Task: estimate the PBEsol result for VAu3 (space group P63/mmc) (remark: not the ground state).
Answer: elastic stiffness coefficient c13 126.7 GPa, elastic stiffness coefficient c33 248.5 GPa, elastic stiffness coefficient c44 44.34 GPa, maximum local spin moment 2.168 μ_B, Voigt-Reuss-Hill Poisson ratio ν_VRH 0.391 and longitudinal acoustic velocity (polycrystalline average) 3.642 km s⁻¹

Q: What does LDA give for NbMoCu3Al3 (space group Pmm2) (+2.4% uniaxial strain along [001], other dimensions held)?
A: The density of states N(E) averaged over approximately E_F ± 0.2 eV is 0.590 states/eV per atom.

Task: estimate the r2SCAN+SOC result for W5MoN6 (space group P3m1) (-2% biaxial strain in the (0001) plane).
Answer: density of states N(E) averaged over approximately E_F ± 0.4 eV 0.613 states/eV per atom

Task: estimate the r²SCAN result for Mg5Pt6Al (space group Immm).
Answer: density of states N(E) averaged over approximately E_F ± 0.4 eV 0.216 states/eV per atom, polycrystalline shear modulus in the Voigt-Reuss-Hill approximation 73.97 GPa, VRH Young's modulus 190.3 GPa, Voigt-Reuss-Hill Poisson ratio ν_VRH 0.286, longitudinal acoustic velocity (polycrystalline average) 4.536 km s⁻¹ and aggregate shear-wave velocity V_S 2.483 km s⁻¹

Task: estimate the optB88-vdW result for Cs2AuH5 (space group I4mm) (-3% biaxial strain in the (001) plane).
Answer: hole conductivity effective mass (directional harmonic mean) 1.062 m_e, strain-induced change in total energy 2.570 meV/atom and mean in-plane stress (negative in compression) -0.637 GPa

Task: estimate the HSE06 result for K2Au2TiTe4 (space group C222).
Answer: theoretical bandgap energy 0.89 eV

Q: What does r2SCAN+D3(BJ) give for C50H48N6Se2 (space group P-1)?
A: The bulk modulus K is 9 GPa.

Q: What does DD-RSH-CAM+SOC give for lithium gallium nitride (Li3GaN2) (space group Ia-3) (-2% biaxial strain in the (110) plane)?
A: The theoretical minimum direct band gap is 4.516 eV.
Experimentally, unstrained Li3GaN2 (Ia-3) has an optical gap of 4.15 eV (optical absorbance).

Task: estimate the PET-OMat-S (machine-learned potential) result for Ga5Al2P3Sb4 (space group R3m).
Answer: formation energy from the elements -0.22 eV/atom

Q: What does vdW-DF-cx give for Fe2InSi (space group P4/mmm) (spins alternating (110) planes)?
A: The theoretical bandgap energy is 0.00 eV.

Q: What does PET-OMat-S (machine-learned potential) give for Mg2CuAs2O8 (space group P-1)?
A: The bulk modulus K is 72 GPa.

Task: estimate the evGW0@r2SCAN result for GeCl3 (space group R-3) (at 3 GPa).
Answer: theoretical minimum direct band gap 6.894 eV and optical transition energy (median) 12.28 eV

Q: What does HISS give for TiAu4 (space group I4/m) (+0.5% uniaxial strain along [100])?
A: The theoretical bandgap energy is 0.00 eV.

Q: What does PBEsol give for Sr2HfPtO6 (space group Fm-3m) (at 5 GPa)?
A: The strong optical absorption onset E_onset at 10 μm⁻¹ is 4.225 eV, the spectral reflectance at 589 nm is 16.25 %, the refractive index at 589 nm is 2.351, the Im(ñ) at 589 nm is 0.001, the refractive index at 193 nm is 2.842 and the Im(ñ) at 193 nm is 1.486.

Task: estimate the PBEsol result for Ba4SbBr5 (space group C2/m) (remark: without LO-TO splitting).
Answer: highest phonon wavenumber at q = 0 (without LO–TO splitting) 122 cm-1

Task: estimate the GAM result for Cs2Li4UO6 (space group P-3m1).
Answer: formation energy from the elements -1.85 eV/atom